AgAu2GeSe4 (space group I222); r²SCAN+rVV10; mean Bader basin volume V_Bader of Ag: 20.4 Å^3; mean Bader basin volume V_Bader of Au: 24.8 Å^3; mean Bader basin volume V_Bader of Ge: 14.7 Å^3; mean Bader basin volume V_Bader of Se: 26.2 Å^3
Fe2RhPt4Cu (space group P4mm); r²SCAN; mean Bader basin volume V_Bader of Fe: 9.9 Å^3; mean Bader basin volume V_Bader of Rh: 13.7 Å^3; mean Bader basin volume V_Bader of Pt: 17.0 Å^3; mean Bader basin volume V_Bader of Cu: 10.3 Å^3
PdNi3TiZrHfAs4 (space group Pm, No. 6); r²SCAN; mean Bader basin volume V_Bader of Hf: 13.3 Å^3; mean Bader basin volume V_Bader of Zr: 13.8 Å^3; mean Bader basin volume V_Bader of Ti: 10.6 Å^3; mean Bader basin volume V_Bader of Ni: 12.9 Å^3; mean Bader basin volume V_Bader of Pd: 17.8 Å^3; mean Bader basin volume V_Bader of As: 20.5 Å^3
AgTlSeO4 (space group I-4, No. 82); r²SCAN; mean Bader basin volume V_Bader of Tl: 28.6 Å^3; mean Bader basin volume V_Bader of Ag: 20.4 Å^3; mean Bader basin volume V_Bader of Se: 8.5 Å^3; mean Bader basin volume V_Bader of O: 16.8 Å^3
Pd3HfSc2Ge3 (space group Amm2, No. 38); r²SCAN; mean Bader basin volume V_Bader of Sc: 11.0 Å^3; mean Bader basin volume V_Bader of Hf: 14.4 Å^3; mean Bader basin volume V_Bader of Pd: 19.7 Å^3; mean Bader basin volume V_Bader of Ge: 19.2 Å^3
NdCoAl4 (space group Pmma); r²SCAN; mean Bader basin volume V_Bader of Nd: 20.8 Å^3; mean Bader basin volume V_Bader of Co: 30.4 Å^3; mean Bader basin volume V_Bader of Al: 13.5 Å^3
AgSr3F7 (space group Cmcm, No. 63); r²SCAN; mean Bader basin volume V_Bader of Ag: 22.0 Å^3; mean Bader basin volume V_Bader of Sr: 17.1 Å^3; mean Bader basin volume V_Bader of F: 15.7 Å^3
SnRbBr2F (space group P2_1/m, No. 11); r²SCAN+rVV10; mean Bader basin volume V_Bader of Rb: 26.6 Å^3; mean Bader basin volume V_Bader of Sn: 22.5 Å^3; mean Bader basin volume V_Bader of Br: 37.6 Å^3; mean Bader basin volume V_Bader of F: 16.5 Å^3
Ta6Nb3Au (space group P21/m); r²SCAN; mean Bader basin volume V_Bader of Ta: 17.7 Å^3; mean Bader basin volume V_Bader of Nb: 16.8 Å^3; mean Bader basin volume V_Bader of Au: 22.2 Å^3
Ir3HfBa4O12 (space group R-3m, No. 166); r²SCAN; mean Bader basin volume V_Bader of Ba: 22.1 Å^3; mean Bader basin volume V_Bader of Hf: 9.7 Å^3; mean Bader basin volume V_Bader of Ir: 11.6 Å^3; mean Bader basin volume V_Bader of O: 12.3 Å^3
Pa2SeCl8 (space group C2/m); r²SCAN+rVV10; mean Bader basin volume V_Bader of Pa: 18.5 Å^3; mean Bader basin volume V_Bader of Se: 43.0 Å^3; mean Bader basin volume V_Bader of Cl: 33.0 Å^3
AlPtTe4 (space group C2/m, No. 12); r²SCAN+rVV10; mean Bader basin volume V_Bader of Pt: 20.8 Å^3; mean Bader basin volume V_Bader of Al: 7.6 Å^3; mean Bader basin volume V_Bader of Te: 32.1 Å^3